Simulation summary

BaSrAgSb (F-43m), Bi substituting for Sb, 1 in 8 by TM => energy of substitution 0.27 eV
In<sub>2</sub>AgNb (P4/mmm, tetragonal), substitutional lithium on the silver site (LiAg), on 1 of 8 sublattice sites by HSE06 (remark: doubtful: it includes the strain energy of another functional's geometry) => energy of substitution -0.35 eV